{"compound": "Pb7S5Se2", "space_group": "C2/m", "system": "Au substituting for Pb (site 4 of 4), 1 in 21", "method": "hybrid DFT (HSE06)", "substitution energy E_sub [eV]": 2.18}
{"compound": "Mo2GaC MAX phase", "space_group": "P63/mmc", "system": "Co substituting for Mo, 1 in 16", "method": "optB88-vdW", "remark": "doubtful: it includes the strain energy of another functional's geometry", "substitution energy E_sub [eV]": 0.50}
{"compound": "Mg₂Cd₅STe₆", "space_group": "#8", "system": "Br atom occupying a Te lattice site (site 5 of 6), 1 out of 12", "method": "AM05", "remark": "doubtful: it includes the strain energy of another functional's geometry", "substitution energy E_sub [eV]": 0.43}
{"compound": "Ga₃Al₃P₅Sb", "space_group": "#156", "system": "Zn atom occupying an Al lattice site (site 1 of 3), 1 out of 9", "method": "GAM", "substitution energy E_sub [eV]": -0.79}
{"compound": "ZnC2O4", "space_group": "P21/c", "system": "Ga substituting for Zn, 1 in 6", "method": "HSE06+D3(BJ)", "remark": "doubtful: it includes the strain energy of another functional's geometry", "substitution energy E_sub [eV]": 1.11}
{"compound": "La₃AgO₆", "space_group": "#10", "system": "Lu atom occupying a La lattice site (6-fold site), 1 out of 12", "method": "DFT (PBEsol)", "substitution energy E_sub [eV]": 0.15}
{"compound": "B11 TiAu", "space_group": "#129", "system": "Sn atom occupying a Ti lattice site, 1 out of 16", "method": "DFT (r2SCAN)", "substitution energy E_sub [eV]": 0.88}
{"compound": "CaOBr", "system": "Cl atom occupying a Br lattice site in a sheet, 1 out of 8", "method": "DFT (PBEsol)", "substitution energy E_sub [eV]": -0.43}
{"compound": "CaTiSb₂", "space_group": "#166", "system": "Nb atom occupying a Ti lattice site, 1 out of 7", "method": "DFT (r2SCAN)", "substitution energy E_sub [eV]": 1.12}
{"compound": "zircon (ZrSiO₄)", "system": "As atom occupying an O lattice site, 1 out of 32", "method": "MACE-MPA-0 (machine-learned potential)", "substitution energy E_sub [eV]": 7.80}
{"compound": "chalcopyrite CuGaTe₂", "system": "Mg atom occupying a Cu lattice site, +2% biaxial strain in the (001) plane, 1/8 doping", "method": "DFT (r2SCAN)", "substitution energy E_sub [eV]": -0.42}
{"compound": "HfTi₃Al₂", "space_group": "#164", "system": "vanadium atom occupying a Hf lattice site, 1 out of 6", "method": "DFT (r2SCAN)", "substitution energy E_sub [eV]": 0.57}
{"compound": "Sr₃Cd₂P₄", "space_group": "#12", "system": "Ge atom occupying a P lattice site (8-fold site), 1 out of 16", "method": "DFT (PBEsol)", "substitution energy E_sub [eV]": 0.93}
{"compound": "UB₂C", "space_group": "#166", "system": "P atom occupying a C lattice site, 1 out of 6", "method": "MACE-MPA-0 (machine-learned potential)", "substitution energy E_sub [eV]": 1.52}
{"compound": "W₅Mo", "space_group": "#123", "system": "vanadium atom occupying a W lattice site (site 3 of 3), 1 out of 20", "method": "rev-vdW-DF2", "remark": "doubtful: it includes the strain energy of another functional's geometry", "substitution energy E_sub [eV]": -0.37}
{"compound": "CaZrV₂O₈", "space_group": "#119", "system": "Ti atom occupying a vanadium lattice site (site 1 of 2), 1 out of 6", "method": "hybrid DFT (HSE06)", "substitution energy E_sub [eV]": 1.74}